Formula, Space group, System, Method, Remark, Result
Ge3C, -, "(11-20)-oriented film, thickness ≈ 7 Å", PW91, doubtful: the gap is so narrow that the bands may be crossed or inverted, calculated smallest direct gap 0.444 eV
HfSTe, P2_1/m, -, PBE+D3(BJ), -, lattice constant a 6.521 Å; lattice constant b 3.746 Å; lattice constant c 6.468 Å; density 7.139 g/cm³; mean distance to the nearest neighbour 2.639 Å; mean distance from Te to its 3 nearest neighbours 2.889 Å